Calculated properties

r2SCAN+rVV10 gives an In atom (in ClIn; bonded to Cl, and to 3 Cu of the surface) of reacted InCl3 (split into ClIn (on Cu) and 2 × Cl (on Cu)) on bare Cu(111) (coverage 1.14 per nm²) (remark: other products may be lower) a length of the In–Cl bond of 2.32 Å, a length of the shortest bond from indium to surface copper of 2.57 Å, a longest In–Cu bond length to the surface of 2.63 Å and a height above the topmost non-hydrogen atom of the adsorbate-free surface of 2.1 Å.